Q: What does r2SCAN give for an In atom (neighbours O at 2.05, 2.09, 2.18, 2.21 and 2.30 Å; nearest metal In at 3.32 Å; 5.6 Å from the defect) at an O vacancy (charge +1; the missing O was bonded to 2 In and 1 Zn; nearest metals In at 2.0 Å, In at 2.1 Å, Zn at 2.1 Å, Ga at 2.9 Å and Zn at 3.4 Å) in amorphous InGaZnO4 quenched at 3 K/ps (remark: a learned potential made the glass; this form is never the stable one in HSE06)?
A: The integrated s spin density within the atom's PAW sphere is 0.005 electrons, the spin-up minus spin-down p occupancy of the atom's PAW sphere is 0.002 electrons and the on-site d spin population (PAW sphere) is 0.001 electrons.